Calculated properties

r2SCAN meta-GGA predicts that P_S in S1 Zr3 in Cmcm (1/6 substitution) has a density of states within about 0.4 eV of the Fermi level of 0.644 states/eV per atom.
HSE12s predicts that Zn_Ir in L10 VIr in P4/mmm (1/16 substitution) (remark: doubtful: the cells may differ in a second way, such as a distortion that only some of them made, so their differences needn't come from the stated change) has a density of states within about 0.4 eV of the Fermi level of 0.520 states/eV per atom.